LiF2H (space group P63/mmc), neutral hydrogen interstitial, 32-atom cell, chemical potentials of the pure elements
functional: DFT-r2SCAN
E_f: 3.09 eV

Ge8Si5C3 (space group Cm), neutral Ge-on-C antisite (site 1 of 3), 48-atom cell, from the pure elements
functional: DFT-r2SCAN
E_f: -1.80 eV

ZrMnZn4 (space group F-43m), neutral oxygen in an interstitial position, 24-atom cell, chemical potentials of the pure elements
functional: DFT-r2SCAN
E_f: -2.74 eV

Sn3SiGe4 (space group Amm2), neutral Ge-on-Si antisite, 32-atom cell, from the pure elements
functional: DFT-HSE06
remark: doubtful: it includes the strain energy of another functional's geometry
E_f: -0.22 eV

Hg3Zn5S3Se5 (space group P3m1), neutral antisite selenium on the zinc sublattice (site 4 of 5), 48-atom cell, chemical potentials of the pure elements
functional: DFT-r2SCAN
E_f: 3.23 eV

Zr5AgSn3 (space group P63/mcm), neutral tin vacancy, 36-atom cell, chemical potentials of the pure elements
functional: OFR2
remark: doubtful: it includes the strain energy of another functional's geometry
E_f: 3.27 eV

Ra2IrNiO6 (space group Fm-3m), neutral nickel interstitial, 30-atom cell, chemical potentials of the pure elements
functional: N12
remark: doubtful: it includes the strain energy of another functional's geometry
E_f: 2.42 eV

Ti3V2CN4 (space group I4mm), neutral vanadium vacancy (next to 6 N), 50-atom cell, chemical potentials of the pure elements
functional: DFT-r2SCAN
E_f: 1.31 eV

InCoSb (space group F-43m), neutral indium interstitial, 24-atom cell, chemical potentials of the pure elements
functional: r2SCAN+rVV10
E_f: 2.84 eV

Hf5C4N (space group C2/m), neutral N-on-C antisite (site 2 of 2), 30-atom cell, from the pure elements
functional: BEEF-vdW
remark: doubtful: it includes the strain energy of another functional's geometry
E_f: -1.57 eV

PtSbS (space group P213), neutral platinum vacancy, 24-atom cell, chemical potentials of the pure elements
functional: DFT-r2SCAN
E_f: 0.85 eV

Pt4Ni4Ge5Si3 (space group Cm), neutral antisite platinum on the germanium sublattice (site 1 of 4), 32-atom cell, chemical potentials of the pure elements
functional: DFT-PBEsol
E_f: 0.87 eV